Calculated properties

With HSE, we obtain for H2LuO2S2Y (Pm, no. 6) a calculated minimum direct band gap of 4.358 eV and a hole effective mass m_h* harmonically averaged over directions of 0.926 m₀.
With PBE0-1/3+SOC, we obtain for Pb2CdS3 (I4/mmm) a calculated minimum direct band gap of 1.887 eV.
With HSE, we obtain for YNi2TaO6 (R3) a calculated minimum direct band gap of 4.820 eV, a G_VRH of 74.12 GPa, a Hill Young's modulus E_H of 193.9 GPa, a single-crystal elastic constant C11 of 279.5 GPa, a single-crystal elastic constant C12 of 138.1 GPa and a single-crystal elastic constant C13 of 113.4 GPa.
With sX-LDA, we obtain for ordered Al0.25In0.75Br3 (C2, no. 5) a calculated minimum direct band gap of 3.640 eV.
With M08-SO, we obtain for Cd5MgS3Te3 (P3m1, no. 156) (at the lattice parameters of MgHg5S3Te3) a calculated minimum direct band gap of 2.473 eV.
With HSE, we obtain for AlGa5P2Sb4 (C2, no. 5) ((001)-plane biaxial strain: -2.4%, cell clamped out of plane) a calculated minimum direct band gap of 1.355 eV.
With TASK, we obtain for ordered In0.75Ga0.25N (R-3m, no. 166) a calculated minimum direct band gap of 1.347 eV.
Calculations on YGaO3 (Pm-3m) with DD-r2SCANH yield a calculated minimum direct band gap of 5.687 eV.